Calculated properties

We ran r2SCAN-D4//ωB97X-D3(BJ) on the gas-phase atomization of BO to B + O (remark: not checked against measurements) and found that its bond dissociation energy at 0 K is 8.58 eV.

We ran harmonic transition-state theory on r2SCAN+rVV10//rev-vdW-DF2 on the elementary step N2H4(ad) → NH2NH(ad) + H(ad) on acac-modified Ru(0001) (ligand density 2.5 nm⁻²) (1.59 nm² cell, acac: acetylacetonate) (remark: the same calculation in rev-vdW-DF2 missed its lab check on clean surfaces' barriers; the barrier may be too high, as the path starts above the reactants' lowest state) and found that its log10 of the forward rate constant in s⁻¹ at 200 °C is 2.7, its log10 of the forward rate constant in s⁻¹ at 300 °C is 4.7, its log10 of the forward rate constant in s⁻¹ at 400 °C is 6.1 and its log10 of the site-normalized backward rate constant in s⁻¹ at unit coverages, 300 °C is 7.1.

We ran r2SCAN+rVV10 on S vacancy (V_S) in an unsupported 1T-HfS2 monolayer and found that its charge state with the lowest formation energy at midgap E_F is 2 e.

When P21/c Hf0.5Zr0.5O2 co-doped with 3.12% La and 3.12% Ga on the cation sublattice, charge-compensated by vacancies on 1.56% of O sites (stress-free, Hf15Zr15LaGaO63 SQS supercell, one configuration) is calculated with HSE06, the mean static dielectric constant at fixed strain is 18.9, the lowest principal static κ at fixed strain is 16.3, the intermediate principal low-frequency dielectric constant at constant strain, ionic plus electronic is 19.7 and the highest principal static k value at fixed strain is 20.7.

When Si–O bond rupture in SiH3-OH on reaction with H3PO4 in aqueous medium (1 M etchant, 3 more waters treated explicitly, associative channel) is calculated with DLPNO-CCSD(T)/CBS//B3LYP-D4 plus ωB97M-V/SMD solvation (remark: this method missed its lab check), the complexation free energy at 25 °C (reactant complex minus separated reactants) is 16.7 kJ/mol, the G(TS1) − ΣG(isolated reactants) at 25 °C (Si–O bond formation and 2 H transfers) is 72.9 kJ/mol, the ΔG(separated reactants → intermediate adduct) at 25 °C is 33.0 kJ/mol and the relative free energy of the product complex (PC) at 25 °C, with the sum of the isolated reactants set to zero is 11.5 kJ/mol.

We ran ωB97M-V/SMD//B3LYP-D4 with no outer waters on [In(C7H6N2)(H2O)5]³⁺ in aqueous solution (octahedral, singlet, ligand bound by 1 ring N, protonated at ring N; ligand, in any protonation state: benzimidazole) and found that its IAO charge on In is 1.69 e, its intrinsic atomic orbital charge on the benzimidazole ligand is 0.34 e, its mean IAO partial charge on the H₂O ligands is 0.19 e and its max q_IAO(H) is 0.447 e.

When a substitutional Li impurity at the Si site (Li_Si) in tetragonal WSi2 in I4/mmm (chemical potentials bounded by the elemental phases or spontaneous vacancy formation, competing compounds not considered) is calculated with RPBE on r2SCAN geometries (remark: not checked against measurements; may not be converged with the cell's size), the solution energy of Li under W-rich conditions, relative to bulk Li is 0.17 eV and the solution energy of Li under Si-rich conditions, relative to bulk Li is 0.63 eV.

When a surface O atom (bonded to 2 Zr, and to Cl of the adsorbate; 0.1 Å above the adsorbate-free surface's top heavy atom) beside reacted Cl2 (split into Cl (on O) and Cl (on Zr)) on clean monoclinic ZrO2(-111) surface (at a coverage of 0.75/nm²) is calculated with PBEsol ΔSCF on r2SCAN+rVV10 geometries (remark: its lab check passed, but had no case like this; other products may be lower; less sure, as electrons probably drifted into a level that the hole pulls down), the O 1s core-electron binding energy (CEBE) from the adsorbate-free substrate's vacuum level on a scale anchored to one measured line is 537.38 eV and the O 1s core-level shift with respect to the substrate line is 2.04 eV.

We ran r2SCAN on an ordered alloy with B on 1 of 2 Al sites in AlN in P63mc (wurtzite phase, neutral AlBN2 cell with P3m1 symmetry, B ordered in complete (0001) layers, under uniaxial tensile stress along [0001]) and found that its Cauchy stress at 1% tensile strain is 6.19 GPa, its Cauchy stress at 2.5% tensile strain is 15.2 GPa, its Cauchy stress at 5% tensile strain is 29.3 GPa, its Cauchy stress at 7.5% tensile strain is 41.2 GPa, its Cauchy stress at 10% tensile strain is 50.4 GPa and its Cauchy stress at 12.5% tensile strain is 56.0 GPa.

When Sn-doped polar orthorhombic (Pca2_1) HfO2 with Sn on 6.25% of the cation sites and uncompensated vacancies on 1.56% of the O sites (zero stress, one Hf30Sn2O63 SQS supercell, coherent switching path through the t-phase) is calculated with r2SCAN+rVV10 (remark: the tetragonal structure is distorted), the average volume per cation in the transition-state structure is 33.40 Å^3 and the calculated electronic band gap (at the transition state) is 3.44 eV.

When the gas-phase ion-pair formation e⁻ + HfCl3(acac) → HfCl2(acac)⁺ + Cl⁻ + e⁻ (acac: acetylacetonato) is calculated with B2GP-PLYP-D3(BJ)//ωB97X-D3(BJ) (remark: not checked against measurements), the 0 K thermochemical threshold energy is 6.93 eV.

We ran scalar-relativistic PBE0 on the Na–La pair (neutral atoms, isolated) (lowest electronic state found, unrestricted calculation) (remark: unlike r2SCAN's) and found that its excess of α over β electrons at an interatomic distance of 1 Å is 2 and its excess of α over β electrons at an interatomic distance of 1.1 Å is 2.

When a free-standing 1.19 nm thick (111) film of W in Im-3m (13 atomic layers, 300 K, current along [1-21]) is calculated with RPBE on rescaled r2SCAN geometries (remark: not checked against measurements), the G_ball/W (ΔE_F = -0.2 eV) is 8.53 G₀/nm, the G_ball/W (ΔE_F = -0.1 eV) is 7.11 G₀/nm, the G_ball/W (ΔE_F = +0.1 eV) is 6.60 G₀/nm and the G_ball/W (ΔE_F = +0.2 eV) is 5.65 G₀/nm.

We ran rev-vdW-DF2 on the band of the symmetric N-H stretch of NH2 bonded to Si (4 modes per cell) on fully passivated Si(100)-2×1 with one NH2 on each dimer atom along one side of the row and one H on each along the other (1.2 nm² supercell) (remark: not checked against measurements) and found that its infrared intensity per cell for polarization perpendicular to the surface is 12 km/mol.

We ran transition-state theory on rev-vdW-DF2//r2SCAN+rVV10 on the reaction Ru(tmm)(CO)3 → Ru(tmm)(CO)2* + CO (Ru(tmm)(CO)3 = tricarbonyl(trimethylenemethane)ruthenium) at a full inhibitor layer of HCOOH (bound by HCOOH + OH* → CHO2* + H2O; 4.1 per nm²) on a-SiO2 slab with 4.1 surface OH per nm² (surface cell area 1.45 nm², p = 10 Pa) (remark: not checked against measurements; an unconfirmed saddle; one patch of a glass that a learned potential made; the separated products may be too high; the slab has a lower form; with estimated vibrations) and found that its log10(net TOF / s⁻¹) at 150 °C, without competing reactions is -18.3, its log10(net TOF / s⁻¹) at 250 °C, without competing reactions is -15.1 and its log10(net TOF / s⁻¹) at 350 °C, without competing reactions is -12.9.

We ran r2SCAN + dilute-defect thermodynamics on Al on the Pd site (Al_Pd) in cubic PdAl in P213 (remark: not checked against measurements) and found that its effective formation energy at 300 °C in the stoichiometric crystal is 1.57 eV, its effective defect formation energy E_f,eff from the local Arrhenius slope of concentration at 300 °C, off-stoichiometric with 0.2 at.% excess Al is 0.00 eV and its effective defect formation energy E_f,eff from the local Arrhenius slope of concentration at 300 °C, off-stoichiometric with 0.2 at.% excess Pd is 3.14 eV.

We ran RPBE//rev-vdW-DF2 on tmeda adsorbed on Si-terminated CoSi2(111) precovered with 16.1 Si per nm² (1.12 nm² cell, tmeda: tetramethylethylenediamine) (remark: the same calculation in rev-vdW-DF2 missed its lab check on clean surfaces) and found that its surface binding energy of the adsorbate, E_b (negative if bound) is 0.71 eV and its adsorption energy difference from the bare surface (positive if weaker) is 0.65 eV.

When the surface reaction CH3CH2CH3* → CH3CH2CH2* + H* on the Si-terminated IrSi(011) surface (axes b < a < c) is calculated with rev-vdW-DF2 (remark: not checked against measurements), the reaction energy with each species adsorbed separately is -0.43 eV.

When the reaction O-H* + MoO2Cl2 → O-MoO2Cl* + HCl at a full inhibitor layer of phenol (bound by phenol + OH* → C6H5O* + H2O; 3.6 per nm²), less one molecule per cell, on a-Al2O3 slab with 7.2 surface OH per nm² (surface cell area 1.11 nm², p = 10 Pa) is calculated with transition-state theory on HSE06-D3(BJ)//r2SCAN+rVV10 (remark: not checked against measurements; one patch of a glass that a learned potential made; the slab has a lower form; with estimated vibrations), the activation energy for reaction out of the adsorbed state from the Arrhenius equation at 400 °C is 1.09 eV, the lg(k/s⁻¹) for the reaction starting from the adsorbed state, 400 °C is 5.0, the lg(k_rev/s⁻¹), T = 400 °C is 9.7 and the decadic logarithm of the reaction probability per incident molecule at 400 °C is -4.4.

When (CH3)2NNH2* dissociation into N(CH3)2* and NH2* on F-precovered Ir(111) (9.7 F/nm²) (1.03 nm² surface supercell) is calculated with harmonic transition-state theory on optB88-vdW//rev-vdW-DF2 (remark: the same calculation in rev-vdW-DF2 missed its lab check on clean surfaces' barriers; the barrier may be too low, as DFT didn't follow the whole path; any barrier to entering the layer is left out), the log10(reaction probability per collision from the gas) at 300 °C, site blocking by the layer ignored is 0.0.

We ran PBEsol on HSE06 geometries on the F–B complex (F_i–B_C) in 4H-SiC in P63mc (4H polytype, charge +1, spin 1/2, on the quasi-cubic site of C, about Cs symmetry, nucleus: Si with 1 F at 1.68 Å and 3 C at 1.82 to 1.84 Å, 2.96 Å from the atom with the most spin) and found that its Voronoi spin population of the atom is 0.004 electrons.

When Si dangling bond with two Si and one O back bonds near the Si(001)/SiO2 interface (1.2 Å into the Si from interface 1, total charge 0, reaction: Si-H + H2O → Si-OH + H2) is calculated with HISS + transition-state theory with a kT/h prefactor (remark: one path at one site in one model; not checked against measurements), the log10 of the forward rate constant (s⁻¹) from the ZPE-corrected barrier at 125 °C is -3.5 and the log10 of the forward rate constant (s⁻¹) from the ZPE-corrected barrier at 400 °C is 3.4.

We ran ωB97M-V/SMD//B3LYP-D4 with no outer waters and a literature proton hydration energy on the acid dissociation [Mn(NH3)(H2O)6]²⁺ ⇌ [Mn(NH3)(OH)(H2O)4]⁺ + H2O + H⁺ in water (remark: this method missed its lab check; the method's mean absolute error on like measurements is 4.1 log units) and found that its −log₁₀ K_a (T = 25 °C) is 5.2 and its standard-state reaction Gibbs free energy (25 °C) is 29.7 kJ/mol.

When the product complex for the gas-phase protonolysis reaction TaF5 + HI → TaF4I + HF (spin multiplicity 1) is calculated with PBE0-D3(BJ)//ωB97X-D3(BJ) (remark: not checked against measurements), the ΔH(298 K) relative to separated reactants is 12.7 kJ/mol.

We ran transition-state theory on rev-vdW-DF2 on r2SCAN+rVV10 geometries on one He atom in amorphous HfO2 (remark: not checked against measurements; a learned potential made the glass; uncertain by an order of magnitude or more; a real film may be far more permeable; in some cells the top is approximate, as no saddle converged) and found that its common logarithm of the infinite-dilution permeability in mol m⁻¹ s⁻¹ Pa⁻¹ at T = 25 °C (median of 5 supercells) is -50.4, its common logarithm of the infinite-dilution permeability in mol m⁻¹ s⁻¹ Pa⁻¹ at T = 200 °C (median of 5 supercells) is -36.7 and its common logarithm of the infinite-dilution permeability in mol m⁻¹ s⁻¹ Pa⁻¹ at T = 400 °C (median of 5 supercells) is -29.8.

When gaseous SiPh(OMe) (name: methoxo(phenyl)silicon) is calculated with ωB97X-D3(BJ), the distance between the central Si atom and a coordinating C atom is 1.879 Å, the distance between the silicon and oxygen atoms is 1.655 Å and the C–Si–O angle is 99 degrees.

When the reaction 2 Ru(Me-amd)2(CO)2(g) + 9 SiH2Cl2(g) → Ru2Si3(s) + 6 SiHCl3(g) + 4 CH3NCCH2(g) + 4 HCN(g) + 4 CO(g) + 12 H2(g) (Me-amd: N,N'-dimethylacetamidinate) is calculated with r2SCAN+rVV10//rev-vdW-DF2 (remark: this method missed its lab check, putting depositions too far uphill), the reaction energy from total electronic energies is 15.63 eV, the Gibbs reaction energy at 200 °C, all gases at 1 bar each is 1.13 eV, the Gibbs reaction energy at 300 °C, all gases at 1 bar each is -1.38 eV and the Gibbs reaction energy at 400 °C, all gases at 1 bar each is -3.92 eV.

When gaseous TiCl2(OH) (name: dichloro(hydroxo)titanium) is calculated with ωB97M-V//ωB97X-D3(BJ) (remark: a structure keeps a stray imaginary mode), the change in anion energy upon geometry optimization from the neutral structure is -0.42 eV.

We ran PBEsol + Landauer transport on Al-site Ru at a CsCl-type RuAl asymmetrical GB (Σ75, (3 -4 0)/(2 -11 10), 52.2°) (5.99 antisites per square nanometer, most stable of the structures examined) (remark: the same calculation in r2SCAN missed its lab check on pure metals' clean boundaries; includes any change in the boundary's own structure; without spin, though a magnetic state lies lower) and found that its impurity-induced excess boundary resistance (resistance × area) is 0.349 fΩ m².

When the gas-phase dissociative electron attachment e⁻ + SbCl2(OEt) → SbCl(OEt)⁻ + Cl is calculated with ωB97M-V//ωB97X-D3(BJ) (remark: not checked against measurements), the 0 K thermochemical threshold energy is 2.01 eV.

We ran r2SCAN on Sc on Ga's site in beta-Ga2O3 in C2/m (in its lowest form at each charge) (remark: not checked against measurements) and found that its defect relaxation volume for q = 0 is 6.1 Å^3, its dE_f/dε for biaxial strain in the (001) plane, tension positive, q = 0 is -103 meV/% and its ∂E_form/∂ε for [100] uniaxial loading with free lateral relaxation, tensile strain positive, charge 0 is -24 meV/%.

When a Ge monovacancy (V_Ge) in rutile GeO2 (charge -2, spin 1, about Ci symmetry, nucleus: Ge with 6 O at 1.77 to 1.95 Å, 3.5 Å from the atom with the most spin, mean of 2 alike) is calculated with HSE06, the nuclear quadrupole coupling constant C_Q of ⁷³Ge is 47.8 MHz, the asymmetry parameter η is 0.48 and the Voronoi spin population of the atom is -0.001 electrons.